First-principles data

Task: estimate the r²SCAN+rVV10 result for monoclinic BiBr8Cd2Cs (space group #12).
Answer: formation energy -1.09 eV per atom

Q: What does r²SCAN give for tetragonal Au3Ca2La (space group #123)?
A: The width of hyperbolic range is 0.00 eV and the mean interband ε2 from 800 to 2500 nm is 29.

Q: What does r²SCAN give for Y2Au2In (space group P4/mbm)?
A: The interband ε2 (0.5 eV) is 51, the interband ε2 (0.75 eV) is 49, the interband ε2 (1 eV) is 39, the interband ε2 (1.25 eV) is 28, the interband ε2 (1.5 eV) is 23 and the interband ε2 (2 eV) is 10.

Task: estimate the r²SCAN result for monoclinic Ba6Ga3O (space group #4).
Answer: electrons per atom (filled shells, O 2p) 5.2 and band centre from the Fermi level (filled shells, O 2p) -3.76 eV

Q: What does r²SCAN give for TiPtGa (space group P63/mmc)?
A: The field gradient Vzz (Ti) is -3.83 ×10²¹ V/m², the field gradient's asymmetry (Ti) is 0.00, the quadrupole coupling size (Ti) is 22.9 MHz, the highest NQR line (Ti) is 4.90 MHz, the field gradient Vzz (Ga) is 10.1 ×10²¹ V/m² and the field gradient's asymmetry (Ga) is 0.00.

Q: What does r²SCAN give for tetragonal BiGe2Sc5 (space group #140) (remark: metallic, and in good metals electrons carry most of the heat)?
A: The bulk over shear modulus is 1.65, the longitudinal sound speed is 5.00 km/s, the transverse sound speed is 2.89 km/s, the mean sound speed is 3.21 km/s, the Debye temperature is 343 K and the minimum lattice thermal conductivity is 0.77 W/(m K).

Task: estimate the r²SCAN result for orthorhombic AlCuGaMn (space group #47).
Answer: site moments (Mn) 3.20 μB, site moments (Cu) -0.04 μB, site moments (Ga) -0.09 μB and site moments (Al) -0.09 μB

Task: estimate the r²SCAN result for Ca2Cr2N3 (space group C2/m).
Answer: volume 13.3 Å³ per atom